| Compound | Symmetry | Method | Remark | Density of states within about 0.4 eV of the Fermi level [states/eV per atom] | Spin polarisation near the Fermi level [%] | Largest spin moment on one atom [μB] |
|---|---|---|---|---|---|---|
| Co3Si | Fm-3m | HSE | doubtful: the cells may be in different spin or electronic states, so their differences needn't come from the stated change | 0.360 | -33.48 | 1.971 |